Calculated properties

As2Se3, sheet, uniaxial strain of +1.6% parallel to the shortest primitive vector
functional: DFT-r2SCAN
remark: doubtful: it relaxed to a cell whose proportions differ from the given one's by over 8%
lowest optical phonon frequency at Γ (imaginary shown as negative): 24.42 cm⁻¹

Ge2Sc2Te5 [P-3m1]
functional: DFT-PBE
remark: doubtful: it includes the strain energy of another functional's geometry
formation energy from the elements: -0.7 eV atom⁻¹

Li4CaCdSn2 [R-3m], on the lattice of Li4CaCdGe2
functional: r2SCAN+rVV10
near-Fermi-level density of states (DOS, window half-width ≈ 0.2 eV): 0.191 states/eV per atom

In4AlP2Sb3 [R3m], on the lattice of In4AlAs2Sb3
functional: DFT-PBE
average nearest-neighbor distance: 2.687 Å
average P-site bond length (4 nearest neighbors): 2.689 Å